r2SCAN+U run on CaFeAsO5 (P-1) finished: volumetric mass density = 4.57 g/cm³
r2SCAN meta-GGA run on SrSc2S4 (Pnma), (111) surface finished: surface energy σ = 0.83 J/m2
r2SCAN with the RPA's correction run on Ag2GaAlO4 (P-3m1), V_O (q = 0) finished: vacancy formation energy for the most electronegative species with RPA correction = 4.34 eV
r2SCAN meta-GGA run on Mn3Ni20P6 (Fm-3m) finished: net spin moment = 0.51 μB per atom
r2SCAN meta-GGA run on Pt3SnBi5 (P2/m), (013) surface (remark: on (013), C next to Pt, O to Bi and Sn) finished: ΔE‡_diss(CO2*, r²SCAN) = 1.01 eV, Ea(CO2(g) dissociative adsorption, r2SCAN) = 0.92 eV, adsorption energy ΔE_ads of CO2 dissociated into neighboring fragments, calculated with r2SCAN = 0.59 eV, ETS(CO2 dissociation, r²SCAN) = 0.91 eV
RPBE run on Fe3Co4Ge (Im-3m), (110) surface finished: DFT-RPBE adsorption energy Ead of molecularly adsorbed N2 = -0.15 eV
r2SCAN meta-GGA run on NaAgAl2Se4 (I-4) finished: volumetric mass density = 4.09 g/cm³, energy relative to competing phases = 9 meV/atom, atomization energy per atom = 3.64 eV/atom
HSE06 hybrid DFT run on α-Bi2O3 (P21/c) finished: theoretical lowest direct bandgap = 3.51 eV, theoretical band gap with SOC = 2.98 eV; vs lab value: band gap = 2.8 eV (α, monoclinic); Bi2O3 (β, tetragonal, P-421c): band gap = 2.58 eV
r2SCAN meta-GGA run on ScZrN2 (P4/mmm), dilute Cu solute finished: enthalpy of solution of Cu = 1.35 eV, E_sol(Cu) at the solubility limit = 1.35 eV, Cu solute misfit volume ΔV = -0.4 Å^3, enthalpy of solution at saturation relative to that from the pure element = 0.00 eV
r2SCAN meta-GGA run on Ba5Zn2(BO3)4F2 (C2/c) finished: separation between the self-trapped electron level and the bottom of the conduction band = 2.05 eV, self-trapping energy of the electron polaron = 0.25 eV, energy level below the CBM of an electron self-trapped on B = 2.05 eV
HSE06 hybrid DFT run on zirconium(IV) iodide (ZrI4) (P2/c) finished: theoretical lowest direct bandgap = 2.58 eV, theoretical band gap with SOC = 2.28 eV
r2SCAN meta-GGA run on Sc2Ti2O7 (C2/m), V_O (q = 0) finished: vacancy-induced change in total magnetic moment = 0.00 Bohr magnetons